YAu4Ga2Al (R-3m) / r²SCAN / distance between the nearest gold and gallium atoms: 2.57 Å / distance between the nearest gold and aluminum atoms: 2.65 Å / distance between the nearest yttrium and gold atoms: 3.08 Å
Fe2(O2)F5 (Imma) / r2SCAN+U / first-neighbor distance r(O–O): 1.23 Å / distance between the nearest iron and fluorine atoms: 1.93 Å